Simulation summary

Q: What does DFT-PBEsol give for MoFe in P4/mmm?
A: The calculated electronic band gap is 0.00 eV.

Task: estimate the PBE+D3(BJ) result for MgSn5O6 in P4mm (+1.6% biaxial strain in the (001) plane).
Answer: hole effective mass (harmonic mean over directions) 1.502 m_e, strain energy per atom 4.261 meV per atom and average in-plane normal stress (+ tensile, − compressive) 2.529 GPa

Task: estimate the PBE+D3(BJ) result for Hf₂ZrS₂Se₄ in Cm (at 2 GPa).
Answer: mean atomic volume 22.3 Å^3/atom

Q: What does DFT-PBEsol give for Hf₃InN₄ in Pm3̄m?
A: The electronic DOS in a window of about ±0.2 eV centered on the Fermi energy is 0.265 states/eV per atom.